DFT results

a tunnelling model on HSE06 with spin–orbit coupling predicts that P for Si in plane 5 (site 1, with 4 Si as neighbours) at a contact of amorphous Ti0.50Si0.50 on Si, sample 3 has a log10 of the specific contact resistance in Ω cm² of -9.57.
a tunnelling model on HSE06 with spin–orbit coupling predicts that B in a void of the film (site 1, with 2 Ti and 4 Si as neighbours) at a contact of amorphous Ti0.50Si0.50 on Si, wide sample 8 has a log10 of the specific contact resistance in Ω cm² of -8.60.
a tunnelling model on r2SCAN (VASP, relaxed) predicts that the S dopant occupying Si site 1 in plane 1 of an amorphous Ti$_{0.50}$Si$_{0.50}$ contact to Si (2 Ti and 4 Si nearest neighbors, sample 1) has a log10 of the specific contact resistance in Ω cm² of -9.38.
a tunnelling model on r2SCAN (VASP, relaxed) predicts that P for Ge in the film (site 5, with 3 Ti and 2 Si as neighbours) at a contact of amorphous Ti0.33(Si,Ge)0.67 on Si0.5Ge0.5, sample 3 has a log10 of the specific contact resistance in Ω cm² of -9.13.
a tunnelling model on HSE06 with spin–orbit coupling predicts that the tin impurity occupying silicon site 1 in plane 4, surrounded by 4 Si, at an amorphous Mo$_{0.33}$Si$_{0.67}$ contact on silicon (sample 2) has a log10 of the specific contact resistance in Ω cm² of -9.11.
a tunnelling model on r2SCAN (VASP, relaxed, spin orbit: False) gives sample 13 of the Si/amorphous Ti$_{0.50}$Si$_{0.50}$ junction with Si replaced by In at site 1 of the film (neighbour shell of 3 Ti and 3 Si) a log10 of the specific contact resistance in Ω cm² of -8.82.
a tunnelling model on r2SCAN (VASP, unrelaxed) gives the Ge-site In impurity in the amorphous overlayer of the Ti$_{0.50}$(Si,Ge)0.50/Si$_{0.5}$Ge$_{0.5}$ contact (wide sample #3, site #17, neighbors Ti ×5, Ge ×1, Si ×3) a log10 of the specific contact resistance in Ω cm² of -9.03.
a tunnelling model on r2SCAN (VASP, relaxed) predicts that the selenium impurity occupying silicon site 1 in plane 2, surrounded by 4 Si, at an amorphous Ti$_{0.33}$Si$_{0.67}$ contact on silicon (sample 2) has a log10 of the specific contact resistance in Ω cm² of -9.44.
a tunnelling model on r2SCAN (VASP, relaxed) predicts that interstitial As in the amorphous film of an a-Ti$_{0.50}$Si$_{0.50}$/Si contact (site 3, 2 Ti and 6 Si neighbors, sample 6) has a log10 of the specific contact resistance in Ω cm² of -9.29.
a tunnelling model on r2SCAN (VASP, relaxed, spin orbit: False) gives the antimony dopant replacing germanium at site 3 of atomic plane 4 (coordinated by 1 Ge and 3 Si) at the interface between Si$_{0.5}$Ge$_{0.5}$ and amorphous Ti$_{0.50}$(Si,Ge)0.50, sample 2 a log10 of the specific contact resistance in Ω cm² of -9.49.
a tunnelling model on r2SCAN (VASP, unrelaxed) predicts that the gallium impurity occupying silicon site 3 in plane 2, surrounded by 4 Si, at an amorphous Ti$_{0.33}$Si$_{0.67}$ contact on silicon (sample 1) has a log10 of the specific contact resistance in Ω cm² of -9.21.
a tunnelling model on HSE06 (VASP, unrelaxed) predicts that interstitial P in the amorphous film of an a-Zr$_{0.50}$Si$_{0.50}$/Si contact (site 2, 3 Zr and 3 Si neighbors, sample 2) has a log10 of the specific contact resistance in Ω cm² of -8.86.
a tunnelling model on r2SCAN (VASP, relaxed) gives interface sample 2 of amorphous Ni$_{0.50}$(Si,Ge)0.50 on Si$_{0.5}$Ge$_{0.5}$ with Ge replaced by Sb in layer 3 (site 4, 4-fold coordinated by Si) a log10 of the specific contact resistance in Ω cm² of -9.42.
a tunnelling model on r2SCAN (VASP, relaxed) predicts that Al for Si in plane 1 (site 2, with 2 Ti and 2 Si as neighbours) at a contact of amorphous Ti0.50Si0.50 on Si, sample 10 has a log10 of the specific contact resistance in Ω cm² of -8.81.
a tunnelling model on r2SCAN (VASP, relaxed) gives Se replacing Ge in layer 2 at an amorphous Ti$_{0.50}$(Si,Ge)0.50 contact to Si$_{0.5}$Ge$_{0.5}$ (sample 10, site 4, nearest neighbours: 2 Ti, 2 Ge, 1 Si) a log10 of the specific contact resistance in Ω cm² of -9.17.
a tunnelling model on HSE06 with spin–orbit coupling predicts that wide sample 5 of Si$_{0.5}$Ge$_{0.5}$ contacted by amorphous Ti$_{0.50}$(Si,Ge)0.50 with S substituted for Si at site 4 of plane 5 (coordination: 4 Si) has a log10 of the specific contact resistance in Ω cm² of -9.19.
a tunnelling model on HSE06 with spin–orbit coupling predicts that Ga substituting for Ge in the amorphous Ti$_{0.50}$(Si,Ge)0.50 contact film on Si$_{0.5}$Ge$_{0.5}$ (site 10, 8 Ti neighbors, sample 17) has a log10 of the specific contact resistance in Ω cm² of -8.74.
a tunnelling model on r2SCAN (VASP, relaxed, force limit: 0.01) predicts that P for Si in the film (site 4, with 6 Ni as neighbours) at a contact of amorphous Ni0.50Si0.50 on Si, sample 2 has a log10 of the specific contact resistance in Ω cm² of -9.13.
a tunnelling model on HSE06 with spin–orbit coupling predicts that an atom of boron inserted among 3 Ti, 4 Ge and 1 Si neighbours in a void of the amorphous Ti$_{0.50}$(Si,Ge)0.50 contact film on Si$_{0.5}$Ge$_{0.5}$ (sample no. 16, site no. 3) has a log10 of the specific contact resistance in Ω cm² of -9.15.
a tunnelling model on r2SCAN (VASP, relaxed, spin orbit: False) predicts that In for Si in plane 2 (site 4, with 1 Hf and 4 Si as neighbours) at a contact of amorphous Hf0.50Si0.50 on Si, sample 4 has a log10 of the specific contact resistance in Ω cm² of -8.84.
a tunnelling model on HSE06 with spin–orbit coupling gives Sb for Si in plane 4 (site 1, with 4 Si as neighbours) at a contact of amorphous Pt0.50Si0.50 on Si, sample 1 a log10 of the specific contact resistance in Ω cm² of -9.37.
a tunnelling model on HSE06 with spin–orbit coupling gives sample 3 of the Ga-doped a-Pt$_{0.50}$Si$_{0.50}$/Si contact (dopant on Si site 10 of the film, coordination shell of 5 Pt) a log10 of the specific contact resistance in Ω cm² of -9.17.
a tunnelling model on r2SCAN (our DFT code, unrelaxed) gives the gallium impurity occupying silicon site 1 in plane 3, surrounded by 4 Si, at an amorphous Co$_{0.50}$Si$_{0.50}$ contact on silicon (sample 3) a log10 of the specific contact resistance in Ω cm² of -9.37.
a tunnelling model on r2SCAN (VASP, relaxed, force limit: 0.01) gives sample 2 of the Ge/amorphous Ti$_{0.50}$Ge$_{0.50}$ junction with Ge replaced by S at site 7 of the film (neighbour shell of 4 Ti and 1 Ge) a log10 of the specific contact resistance in Ω cm² of -9.31.
a tunnelling model on r2SCAN (VASP, relaxed, k points: 4, spin orbit: False) predicts that In for Si in plane 4 (site 1, with 4 Si as neighbours) at a contact of amorphous Pt0.50Si0.50 on Si, sample 1 has a log10 of the specific contact resistance in Ω cm² of -9.14.
a tunnelling model on HSE06 with spin–orbit coupling gives the aluminum dopant replacing germanium at site 3 of atomic plane 3 (coordinated by 3 Ge and 1 Si) at the interface between Si$_{0.5}$Ge$_{0.5}$ and amorphous Ti$_{0.33}$(Si,Ge)0.67, sample 4 a log10 of the specific contact resistance in Ω cm² of -9.18.
a tunnelling model on r2SCAN (VASP, relaxed) gives As for Ge in plane 3 (site 4, with 1 Ti, 1 Ge and 3 Si as neighbours) at a contact of amorphous Ti0.33(Si,Ge)0.67 on Si0.5Ge0.5, sample 4 a log10 of the specific contact resistance in Ω cm² of -9.39.